DFT results

Compound	Symmetry	Theory	Compression modulus [GPa]	observed
Li3Sc(BO3)2	P21/c	r2SCAN	99	-
magnetoplumbite-type BaFe12O19	-	r²SCAN+U	182	-
Ta2TeSe2	P21/m	r2SCAN	73	-
ordered Sr0.75Ca0.25SiO3	C2	r2SCAN	93	-
Li2SrSiSe4	I-42m	r2SCAN	39	-
Hf3Co4Ge2Si2	Immm	r2SCAN	180	-
Sr2Al2O5	Ima2	r2SCAN	140	-
SiTe	R3m	r²SCAN+rVV10	43	-
NaCaP	P-62m	r2SCAN	46	-
ordered Zr0.5Ti0.5Se2	P2/m	r²SCAN+rVV10	36	-
sphalerite (ZnS)	-	r²SCAN+rVV10	81	bulk modulus 76 GPa (cubic ZnS type, mean cation polyhedral modulus, equals crystal's by symmetry)
NbMn2	P63/mmc	r2SCAN	112	-
Sc5Bi4Se	R-3m	r2SCAN	67	-
Al2BiAs	I-42d	r²SCAN+rVV10	60	-
Pb4Ti2Sb2O13	P1	r²SCAN+rVV10	137	-
CsNiInF6	Imma	r²SCAN+U	49	-
FePd6Au	P4/mmm	r2SCAN	180	-
YCrN2	Pnma	r2SCAN	196	-
Li8Mn5O10	P1	r²SCAN+U	93	-
Ti3Tl	I4/mmm	r2SCAN	107	-
Zr6PtSb2	P-62m	r2SCAN	125	-
CaB2C4	Amm2	r2SCAN	146	-
Ba3Sb2O	Pbam	r2SCAN	33	-
Ti5TaOs4	R-3m	r2SCAN	235	-